{"formula": "AcBr₃", "sg": "R-3c", "xc": "r2SCAN", "magnetization M [μB/atom]": 0.00}
{"formula": "AlScB₄", "sg": "P6/mmm", "case": "spin-orbit: if heavy", "xc": "phonons alone in r²SCAN, at 300 K", "phonon contribution to the electrical resistivity at 300 K [μΩ·cm]": 7.68, "electron mean free path λ at 300 K (r2SCAN, with any SOC correction) [nm]": 16.6}
{"formula": "ScCaB₃O₇", "sg": "P2₁", "case": "temperature: 300", "xc": "HSE06", "lattice thermal conductivity along the most conductive direction at 300 K from the Boltzmann transport equation with HSE06 [W/m·K]": 11.94, "average isotopically pure lattice thermal conductivity at 300 K (BTE, HSE06) [W/m·K]": 11.45, "relative contribution of four-phonon processes to the scattering of heat-carrying modes at 300 K, from the Boltzmann transport equation with HSE06 [%]": 4.4, "phonon mean free path at which the normalized cumulative κL reaches 0.5 (BTE with HSE06, T = 300 K) [nm]": 66.3, "a-axis lattice thermal conductivity at 300 K (BTE, HSE06) [W/m·K]": 11.87, "lattice thermal conductivity κb at 300 K from HSE06 BTE calculations [W/m·K]": 11.47}
{"formula": "KNi2CoO6", "sg": "Cmcm", "case": "temperature: 300", "xc": "r²SCAN+U", "c-axis lattice thermal conductivity at 300 K from the Boltzmann transport equation with r2SCAN+U [W/m·K]": 2.01}